Calculated properties

| compound | method | remark | result |
|---|---|---|---|
| MgPdF₆ (011̄2) grown on ZnO (101̄0) | r2SCAN+rVV10 | - | ideal work of separation (W_sep) 0.725 J m⁻²; minimum interfacial distance 1.98 Å; interface dipole 1.26 eV |
| Nb (110) grown on Ta₂B (211) | r2SCAN+rVV10 | - | ideal work of separation (W_sep) 5.27 J m⁻²; minimum interfacial distance 2.27 Å; junction contact potential 0.0332 eV |
| Fm-3m Au(100) on Pnnm FeSe2(101) | r2SCAN+rVV10 | this method failed a lab check: work of separation | ideal work of separation (W_sep) 1.30 J m⁻² |
| P42/mnm MgF2(110) on Pnma Ca2GeO4(101), fit 2 | r2SCAN+rVV10 | - | ideal work of separation (W_sep) 0.941 J m⁻²; minimum interfacial distance 1.94 Å; interface dipole 1.54 eV |